Compound & Symmetry & Theory & Lowest optical phonon at the zone centre (negative if imaginary) [cm⁻¹] \\
\hline
KSnFI$_2$ & P2$_1$/m & rVV10 & 32.63 \\
Fe$_5$Co$_2$Pt$_2$Ni & P4mm & MACE-MPA-0 (machine-learned potential) & 58.05 \\
Ti2V3Si4 & P21/c & PBEsol & 151.4 \\
ScZrZn$_2$ & Fm$\bar{3}$m & PBEsol & 138.9 \\
CsRbTlSb & Imm2 & PBEsol & 36.12 \\
HfCoSi & I4/mmm & MACE-MPA-0 (machine-learned potential) & 87.69 \\
Hf4ZrC5 & I4/mmm & PET-OMat-S (machine-learned potential) & 86.50 \\
PtAuAgZn & P4mm & PET-MAD-S 1.6 (machine-learned potential) & 57.11 \\